- AlNTi₂ (P6₃/mmc, #194), MAX-phase structure, in tension along [0001], other stresses relaxed: DFT (r2SCAN) transverse strain (perpendicular to the load and to [2-1-10], at 15% tensile strain) -1.9 %, transverse strain (perpendicular to the load and to [2-1-10], at 17.5% tensile strain) -2.0 %, transverse strain (perpendicular to the load and to [2-1-10], at 20% tensile strain) -2.1 %, transverse strain (perpendicular to the load and to [2-1-10], at 22.5% tensile strain) -2.1 %, transverse strain (perpendicular to the load and to [2-1-10], at 25% tensile strain) -2.2 %